According to hybrid DFT (HSE06), tetragonal Mo2La2O7 in I4_1/amd, No. 141 has a largest on-site spin moment of 1.372 μB. According to r2SCAN+D3(BJ), the neutral niobium self-interstitial in hexagonal MoNb2TaS8 in P-6m2, No. 187 (48-atom cell) has a largest on-site spin moment of 0.509 μB. According to DFT (r2SCAN), a gold-for-copper substitution (4-fold site) in tetragonal Cu5MgO8 in I-4m2, No. 119 (1 in 10) (remark: not the ground state) has a largest on-site spin moment of 0.955 μB. According to r2SCAN+rVV10, Cs2Co3S4 in C2/m has a largest on-site spin moment of 2.498 μB. At the DFT (r2SCAN) level, a neutral fluorine-site vacancy (6-fold site) in tetragonal ZrKCs2OF5 in I4mm, No. 107 (30-atom cell) shows a largest on-site spin moment of 0.055 μB. At the DFT (PBEsol) level, the (10-10) surface of TiMn2O6 in P-31m (8.3 Å film) (remark: not the ground state) shows a largest on-site spin moment of 2.355 μB. According to DFT (r2SCAN), MnBiS2Br in C2/m (remark: not the ground state) has a largest on-site spin moment of 4.546 μB. According to DFT (r2SCAN), monoclinic GdP5 in P2_1/m, No. 11 has a largest on-site spin moment of 7.066 μB. At the r2SCAN0 level, a neutral In vacancy (site 4 of 4) in In4GaAs5 in Cm (30-atom cell) shows a largest on-site spin moment of 0.281 μB. According to hybrid DFT (HSE06), an antimony-for-silver substitution in delafossite silver indium oxide (1 in 7) (remark: doubtful: differences from other cells or methods may come from unequal k-meshes, smearings or other settings) has a largest on-site spin moment of 0.842 μB. At the hybrid DFT (HSE06) level, a thin (10-10)-oriented layer of VRbBr3 (about 13 Å thick) shows a largest on-site spin moment of 2.662 μB. At the HISS level, monoclinic SbVO4 in P2_1/c, No. 14 (remark: not the ground state) shows a largest on-site spin moment of 1.655 μB. According to DFT (r2SCAN), trigonal MnS2O6F2 (manganese(II) fluorosulfate) in P-3, No. 147 has a largest on-site spin moment of 4.439 μB. At the PBEsol+SOC level, tetragonal MnTiO4 in I-4m2, No. 119 shows a largest on-site spin moment of 2.702 μB and a max. abs. orbital moment on a single atom of 0.024 μB. At the DFT (r2SCAN) level, a neutral C vacancy in CsCuC2 in P42/mmc (32-atom cell) (remark: doubtful: differences from other cells or methods may come from unequal k-meshes, smearings or other settings) shows a largest on-site spin moment of 1.065 μB. According to AM05, tetragonal AlFe2Mn in I4/mmm, No. 139 has a largest on-site spin moment of 2.169 μB.